| compound | symmetry | system | method | remark | result | experiment |
|---|---|---|---|---|---|---|
| Y₇TaIr₆Au₂ | I4mm, no. 107 | close pair | HSE06 | - | electronic DOS in a window of about ±0.4 eV centered on the Fermi energy 0.451 states/eV per atom | - |
| ZrPt₇Ge₂ | I4/mmm, no. 139 | - | HSE06 | doubtful: it includes the strain energy of another functional's geometry | ΔE_f -0.86 eV/atom | - |
| Hf5Fe4Pd | P4/mmm | - | SG4 | doubtful | electronic DOS in a window of about ±0.2 eV centered on the Fermi energy 0.478 states/eV per atom | - |
| MoWB | P4/mbm, no. 127 | - | HSE06 | - | electronic DOS in a window of about ±0.4 eV centered on the Fermi energy 0.442 states/eV per atom | - |
| YO (10-10) surface | R-3m, no. 166 | 10.3 Å film | r2SCAN | - | average nearest-neighbour interatomic distance 2.168 angstrom; vertical distance between the film's topmost and bottommost nuclei 9.906 angstrom; shortest interatomic distance d_min 2.057 angstrom | - |
| rock-salt GaAs | - | - | MACE-MPA-0 (machine-learned potential) | - | bulk modulus B 74 GPa | GaAs (F-43m): bulk modulus 75.3 GPa (293 K) |
| NaO2Br | P21/c | neutral Br vacancy, 32-atom cell | r2SCAN | - | average displacement of first-nearest-neighbor atoms away from the defect site 1.136 angstrom; maximum host-atom displacement Δr_max 1.289 angstrom | - |
| Ag₂SnFCl₅ | I4mm, no. 107 | - | r2SCAN | doubtful: it relaxed to a cell whose proportions differ from the given one's by over 8% | cell volume per atom 29.0 Å³ per atom | - |
| Sr2Mn2OSe2F2 | I4/mmm | S substituting for Se, 1 in 8 | HSE06 | - | energy of substitution -0.14 eV | - |
| GaAl₅As₄Sb₂ | P3m1, no. 156 | neutral arsenic vacancy (V_As) (site 3 of 4), 48-atom cell | HISS | doubtful | total spin magnetic moment of the cell 0.500 μB; largest local spin magnetic moment μ_spin 0.060 μB | - |
| Cd₃ZnTe₄ | Pm, no. 6 | indium atom occupying a cadmium lattice site (In_Cd) (site 1 of 3), 1 in 12 | PBEsol | doubtful | total spin magnetic moment of the cell 0.248 μB; largest local spin magnetic moment μ_spin 0.053 μB | - |
| Ag₄Al₅ | C2/m, no. 12 | magnesium atom occupying a silver lattice site (Mg_Ag) (next to 5 Ag and 7 Al), 1 in 12 | OFR2 | doubtful: it includes the strain energy of another functional's geometry | energy of substitution -0.01 eV | - |
| Mg2Zn5Te7 | Imm2 | neutral Mg vacancy, 28-atom cell, from the pure elements | PBEsol | - | defect formation energy 3.27 eV | - |
| In₂Ga₂Se₃Te | - | neutral selenium vacancy (V_Se) (site 2 of 3) in a sheet, 32-atom cell, from the pure elements | r2SCAN | - | defect formation energy 2.39 eV | - |
| orthorhombic BeSiN2 | Pna21 | Au substituting for Be, 1 in 8 | evGW0@r2SCAN | - | calculated maximum bandgap in the neighbourhood of the Fermi energy 3.594 eV; calculated HOMO-LUMO gap 1.885 eV | - |
| CuAg3O4 | Fmmm | - | PBEsol | - | electronic DOS in a window of about ±0.4 eV centered on the Fermi energy 0.489 states/eV per atom; G_VRH 12.66 GPa; Hill Young's modulus E_H 36.77 GPa; ω_max(Γ) of the simulation cell 520.4 cm⁻¹; energy of mixing ΔE_mix (reference states: AgO and CuO, both in space group P42/mmc) -4.305 meV atom⁻¹; ν_H 0.452 | - |
| CaZnSi2N4 | I-4 | neutral Ca vacancy, 40-atom cell | r2SCAN+D3(BJ)-ATM | - | total spin magnetic moment of the cell 2 μB; largest local spin magnetic moment μ_spin 0.186 μB | - |
| Rh2O3(II)-type Al₂O₃ | - | - | HSE06 | - | calculated maximum bandgap in the neighbourhood of the Fermi energy 7.568 eV; calculated HOMO-LUMO gap 7.568 eV | Al2O3 (phase not stated): band gap 8.8 eV (direct) |
| WAlO₄ (001) surface | P2₁/c, no. 14 | 10.0 Å film | r2SCAN | - | γ_surf 1.42 J/m^2 | - |
| Ag4BiSb | F-43m | neutral N interstitial, 24-atom cell, from the pure elements | LDA | doubtful: it includes the strain energy of another functional's geometry | defect formation energy 1.75 eV | - |
| ThTlAuSe₃ | Cmcm, no. 63 | - | PBEsol | - | strong-absorption edge at α = 10 × 10⁴ cm⁻¹ 2.085 eV; reflectance R at λ = 589 nm 39.71 %; refractive index at 589 nm 4.347; extinction coefficient k at 589 nm 0.503; refractive index at 193 nm 1.823; extinction coefficient k at 193 nm 1.921 | - |
| La₃Cu₂Zn (110) surface | P4/mmm, no. 123 | 7.7 Å film | HSE06 | - | calculated energy band gap 0.00 eV | - |
| Mo₂SSe₂Te | P-6m2, no. 187 | neutral molybdenum-on-selenium antisite (Mo_Se) (site 1 of 2), 36-atom cell | LDA | doubtful: the moment doesn't fit the electron count, so bands are partly filled on this k-mesh | total spin magnetic moment of the cell 1.329 μB; largest local spin magnetic moment μ_spin 0.922 μB | - |
| Y5Ir4In | P4/mmm | (110) surface, 9.4 Å film | HSE06 | doubtful: it includes the strain energy of another functional's geometry | γ_surf 1.33 J/m^2 | - |